Calculations on Sc<sub>4</sub>NiBi<sub>2</sub> (I4/mcm) with r²SCAN yield a minimum Sc–Ni interatomic distance of 2.70 Å and a minimum Sc–Bi interatomic distance of 3.04 Å.
Calculations on NaTlTeF<sub>6</sub> (P-31c) with r²SCAN yield a minimum Te–F interatomic distance of 2.08 Å, a minimum Na–F interatomic distance of 2.31 Å and a minimum Tl–F interatomic distance of 2.81 Å.
With r²SCAN, we obtain for Gd<sub>5</sub>O<sub>4</sub>(TeO<sub>3</sub>)<sub>2</sub>Cl<sub>3</sub> (C2/m) a minimum Te–O interatomic distance of 1.83 Å, a minimum Gd–O interatomic distance of 2.19 Å and a minimum Gd–Cl interatomic distance of 2.90 Å.
Calculations on La<sub>6</sub>Co<sub>2</sub>In (C2/m) with r²SCAN yield a minimum La–Co interatomic distance of 2.32 Å and a minimum La–In interatomic distance of 3.46 Å.
With r2SCAN+rVV10, we obtain for KTlRuBr6 (P-31c) a minimum Ru–Br interatomic distance of 2.50 Å, a minimum Tl–Br interatomic distance of 2.87 Å and a minimum K–Br interatomic distance of 3.19 Å.
Calculations on C2H10Cl2N2 (P21/c) with r2SCAN+rVV10 yield a minimum H–N interatomic distance of 1.04 Å, a minimum C–H interatomic distance of 1.09 Å and a minimum H–Cl interatomic distance of 2.11 Å.
Calculations on NbCoRhIn (F-43m) with r²SCAN yield a minimum Co–In interatomic distance of 2.73 Å, a minimum Nb–Co interatomic distance of 2.73 Å and a minimum Nb–Rh interatomic distance of 2.73 Å.
Calculations on ordered Ba<sub>0.5</sub>Sr<sub>3.5</sub>MnTi<sub>3</sub>O<sub>12</sub> (Amm2) with r2SCAN+U yield a minimum Mn–O interatomic distance of 1.91 Å, a minimum Ti–O interatomic distance of 1.93 Å, a minimum Sr–O interatomic distance of 2.66 Å and a minimum Ba–O interatomic distance of 2.78 Å.
Calculations on Au<sub>4</sub>GaBi (C2/m) with r²SCAN yield a minimum Au–Ga interatomic distance of 2.56 Å and a minimum Au–Bi interatomic distance of 2.89 Å.
With r²SCAN, we obtain for Au<sub>2</sub>Si (Fm-3m) a minimum Au–Si interatomic distance of 2.59 Å.
With r2SCAN+U, we obtain for Mn2Cr3O12 (P21/c) a minimum Cr–O interatomic distance of 1.60 Å and a minimum Mn–O interatomic distance of 1.87 Å.
Calculations on ordered Rb<sub>1.5</sub>Li<sub>0.5</sub>SeO<sub>3</sub> (P-3m1) with r²SCAN yield a minimum Se–O interatomic distance of 1.70 Å, a minimum Li–O interatomic distance of 2.38 Å and a minimum Rb–O interatomic distance of 2.89 Å.